Computed values

Calculations on LaIrSb (space group No. 189) with r2SCAN meta-GGA yield a density of electronic states at εF of 0.69 per eV per atom.
Calculations on LaCu5In7 (space group Imm2) with r2SCAN meta-GGA yield a density of electronic states at εF of 0.29 per eV per atom.